A (001)-oriented surface of orthorhombic perovskite ZnGeO$_{3}$ (film 7.5 angstroms in thickness) was studied in PET-OMAD-S (machine-learned potential), where its surface energy equals 1.25 J/m².
A (100)-oriented surface of ZrRhCuSi$_{2}$ (space group I$\bar{4}$m2, tetragonal) (film 7.5 angstroms in thickness) was studied in r2SCAN+SOC, where its surface energy equals 2.20 J/m².
A (010)-oriented surface of LiSrAs (space group Pnma, orthorhombic) (film 4.5 angstroms in thickness) was studied in HSE06, where its surface energy equals 0.75 J/m².
A (110)-oriented surface of LaYAgZn (space group P4mm, tetragonal) (film 5.1 angstroms in thickness) was studied in PET-MAD-S 1.6 (machine-learned potential), where its surface energy equals 0.92 J/m².
Within MEAM (force field), a (100)-oriented surface of PtNi$_{8}$ (space group I4/mmm, tetragonal) (film 15.0 angstroms in thickness) is found to have a surface energy of 1.88 J/m².
Within HSE06, a (010)-oriented surface of SrSnS$_{2}$ (space group P2$_{1}$/m, monoclinic) (film 8.3 angstroms in thickness) (remark: doubtful: it includes the strain energy of another functional's geometry) is found to have a surface energy of 0.35 J/m².
Within PET-OMat-S (machine-learned potential), a (11$\bar{2}$0)-oriented surface of CsTlZn$_{2}$Sb$_{2}$ (space group P$\bar{3}$m1, trigonal) (film 4.5 angstroms in thickness) is found to have a surface energy of 0.23 J/m².
Within r2SCAN, a (10$\bar{1}$0)-oriented surface of Zr$_{6}$CuAs$_{2}$ (space group P$\bar{6}$2m, hexagonal) (film 6.4 angstroms in thickness) is found to have a surface energy of 1.77 J/m².
A (10$\bar{1}$0)-oriented surface of 2H delafossite CuAlO$_{2}$ (film 7.4 angstroms in thickness) was studied in rigid-ion Morse (force field), where its surface energy equals 1.21 J/m².
A (110)-oriented surface of Cs$_{5}$HF$_{4}$ (space group I4/m, tetragonal) (film 20.1 angstroms in thickness) was studied in PBEsol+D3(BJ) (remark: doubtful: it includes the strain energy of another functional's geometry), where its surface energy equals 0.39 J/m².
Within r2SCAN+rVV10, the (010) surface of BaCaO2 (space group Pnma) (5.5 Å film) is found to have a surface energy of 1.12 J/m².
Within r2SCAN, the (001) surface of NbPt8 (space group I4/mmm) (5.9 Å film) is found to have a surface energy of 2.31 J/m².